Computed values

r²SCAN predicts that the 193Ir Mössbauer spectrum of RuIrZn (I4mm) has an isomeric shift of iridium referred to Ir metal of 0.47 mm/s.
r²SCAN predicts that the 193Ir nuclear gamma resonance (NGR) spectrum of Ir3TaY2 (P6_3/mmc) has an isomeric shift of iridium referred to Ir metal of 1.24 mm/s.
r²SCAN gives the 193Ir nuclear gamma resonance (NGR) spectrum of ZnIrRhY2 (Imm2) an isomeric shift of iridium referred to Ir metal of 1.57 mm/s.
r²SCAN predicts that the 193Ir Mössbauer spectrum of K3IrF7 (Cm) has an isomeric shift of iridium referred to Ir metal of -1.64 mm/s.
r²SCAN gives the 193Ir nuclear gamma resonance (NGR) spectrum of Ga3IrLa3Si2 (P-62m) an isomeric shift of iridium referred to Ir metal of 0.39 mm/s.
r²SCAN predicts that the 193Ir Mössbauer spectrum of SrTaIr2Al (I-4m2) has an isomeric shift of iridium referred to Ir metal of 2.24 mm/s.
r²SCAN gives the 193Ir Mössbauer spectrum of SrCa4Ir (Immm) an isomeric shift of iridium referred to Ir metal of 1.72 mm/s.
r²SCAN predicts that the 193Ir Mössbauer spectrum of NaLiIrCl6 (P-31c) has an isomeric shift of iridium referred to Ir metal of -1.17 mm/s.
r²SCAN predicts that the 193Ir nuclear gamma resonance (NGR) spectrum of IrNi2Mg8 (C2/m) has an isomeric shift of iridium referred to Ir metal of 0.40 mm/s.
r²SCAN predicts that the 193Ir nuclear gamma resonance (NGR) spectrum of α-Ir2NdSi2 has an isomeric shift of iridium referred to Ir metal of -0.12 mm/s.
r²SCAN gives the 193Ir nuclear gamma resonance (NGR) spectrum of Ir2Rh3Ba2B4 (Fmmm) an isomeric shift of iridium referred to Ir metal of 0.87 mm/s.
r²SCAN predicts that the 193Ir Mössbauer spectrum of Sr2Ir2Cu (Immm) has an isomeric shift of iridium referred to Ir metal of 2.05 mm/s.
r²SCAN predicts that the 193Ir Mössbauer spectrum of SrIrIn4 (Cmcm) has an isomeric shift of iridium referred to Ir metal of -0.08 mm/s.
r²SCAN predicts that the 193Ir Mössbauer spectrum of IrPdAl4 (C2/m) has an isomeric shift of iridium referred to Ir metal of -0.37 mm/s.
r²SCAN gives the 193Ir nuclear gamma resonance (NGR) spectrum of IrCoCuO6 (P-1) an isomeric shift of iridium referred to Ir metal of 0.94 mm/s.
r²SCAN gives the 193Ir Mössbauer spectrum of Sc4Ru3Ir (I4/mmm) an isomeric shift of iridium referred to Ir metal of 1.36 mm/s.